Computed values

MnIn₂GeTe₅ in #156 by LDA (remark: doubtful: it includes the strain energy of another functional's geometry) -> E_f -0.1 eV/atom
CsCu4Se3 in P4/mmm by LDA -> E_f -0.4 eV/atom
AlSc₄BN₆ in #156 by PET-MAD-S 1.6 (machine-learned potential) -> E_f -1.5 eV/atom
ordered NbGa₀.₇₅Al₀.₂₅ in #47 by rev-vdW-DF2 (remark: doubtful: it includes the strain energy of another functional's geometry) -> E_f -0.2 eV/atom
MoWNbSi₆ in #107 by PBE -> E_f -0.4 eV/atom
Sr2FeCoO6 in P4/mmm by PBEsol -> E_f -2.0 eV/atom
ordered Mg₀.₅Zn₀.₅Se in #8 by PBE -> E_f -0.9 eV/atom
Al₄Cu₂NiPt in #47 by PBEsol (remark: doubtful: it includes the strain energy of another functional's geometry) -> E_f -0.5 eV/atom